Within r2SCAN+rVV10 with HSE06 band edges, a cubic TiN(100)/tetragonal Sm2O2Te(103) Schottky contact (remark: this method failed a lab check: a barrier's change between two metals on one substrate; 4f levels left out) is found to have a Schottky barrier height for electrons of 0.505 eV and a Schottky barrier height for holes of 1.52 eV.

Within r2SCAN+rVV10 with HSE06 band edges, Ta2Se/WSi2N4 monolayer (remark: this method failed a lab check: a barrier's change between two contacts, against spectra) is found to have a Schottky barrier height for electrons of 0.887 eV and a Schottky barrier height for holes of 1.81 eV.